* free-standing (111) slab of polar orthorhombic (Pca21) ZrO2 with 3 cation layers, bulk P along [001], H2O surface density of 4 per 46 Å² on each of the two faces: HSE06 on r²SCAN+rVV10 geometries (remark: not checked against measurements; some molecules are loosely bound and turn easily; sensitive to the arrangement of H; the k-mesh can miss a band edge) electron affinity of the P+ face measured from the bulk E_C 0.77 eV, electron affinity (EA) based on the bulk conduction band edge, on the face with negative polarisation charge 1.37 eV
* isolated slab with 6 metal-atom layers built from bulk P42/nmc HfO2 in the (001) orientation, hkl in the 3.6 × 3.6 × 5.2 Å cell setting, 2 HCl/25 Å² adsorbed on each face: HSE06 on r²SCAN+rVV10 geometries (remark: not checked against measurements; sensitive to the arrangement of H; the k-mesh can miss a band edge) depth of the bulk conduction band minimum below the mean vacuum level of the two faces 3.71 eV